{"formula": "Tl2CdGeSe4(001)", "sg": "I-42m, no. 121", "case": "6.7 Å slab", "xc": "DFT-PBEsol", "electron affinity (EA) [eV]": 5.3}
{"formula": "PbAl2TiO6(001)", "sg": "C2/c, no. 15", "case": "5.5 Å slab", "xc": "DFT-PBEsol", "electron affinity (EA) [eV]": 3.0}
{"formula": "Ruddlesden–Popper NaLaTiO4(100)", "case": "5.6 Å slab", "xc": "DFT-HSE06", "electron affinity (EA) [eV]": 1.3}
{"formula": "BiAsSe3", "sg": "R3m, no. 160", "case": "2D slab, number of layers: 1", "xc": "DFT-r2SCAN", "electron affinity (EA) [eV]": 4.9}
{"formula": "Rb2CdSnTe4(100)", "sg": "I-42m, no. 121", "case": "13.1 Å slab", "xc": "DFT-HSE06", "electron affinity (EA) [eV]": 3.9}
{"formula": "anti-B-sesquioxide-type magnesium nitride(100)", "case": "15.3 Å slab", "xc": "DFT-HSE06", "electron affinity (EA) [eV]": 3.1}
{"formula": "ordered Ga0.8Al0.2P0.8Sb0.2(010)", "sg": "Cm, no. 8", "case": "3.9 Å slab", "xc": "DFT-HSE06", "electron affinity (EA) [eV]": 3.4}
{"formula": "H2MnOCl2(100)", "sg": "Pnma, no. 62", "case": "4.4 Å slab", "xc": "DFT-HSE06", "electron affinity (EA) [eV]": 2.2}
{"formula": "AuGaSe2", "sg": "I-42m", "case": "(101) surface, 5.1 Å film", "xc": "DFT-HSE06", "electron affinity (EA) [eV]": 3.7}
{"formula": "ZrBrCl", "sg": "R3m, no. 160", "case": "2D slab, number of layers: 1", "xc": "N12-SX", "remark": "doubtful", "electron affinity (EA) [eV]": 2.7}
{"formula": "Mn2CuAs2O8(001)", "sg": "P-1, no. 2", "case": "12.3 Å slab", "xc": "r2SCAN+rVV10", "electron affinity (EA) [eV]": 5.7}
{"formula": "Al2MoO6(100)", "sg": "P4_2/mnm, no. 136", "case": "6.7 Å slab", "xc": "DFT-HSE06", "electron affinity (EA) [eV]": 6.2}
{"formula": "GaAl3BAs5(100)", "sg": "Imm2, no. 44", "case": "7.7 Å slab", "xc": "DFT (LDA)", "electron affinity (EA) [eV]": 4.6}
{"formula": "KHBr2(11-20)", "sg": "P6_3/mmc, no. 194", "case": "7.7 Å slab", "xc": "DFT-PBEsol", "electron affinity (EA) [eV]": 1.8}
{"formula": "tetragonal yttrium oxychloride(100)", "case": "7.7 Å slab", "xc": "DFT (LDA)", "electron affinity (EA) [eV]": 2.5}
{"formula": "silver cadmium iodide (Ag2CdI4)", "sg": "I-42m, no. 121", "case": "(101) slab, 5.7 Å slab", "xc": "DFT-r2SCAN", "electron affinity (EA) [eV]": 3.3}